[r2SCAN] CoCu2InSn8 (I4/mmm, #139): mean density of states in a window of roughly ±0.4 eV centred on E_F = 0.513 states/eV per atom
[optB88-vdW] In4LuS8Sc (C2/m, #12), -1% biaxial strain in the (010) plane: mean density of states in a window of roughly ±0.4 eV centred on E_F = 0.389 states/eV per atom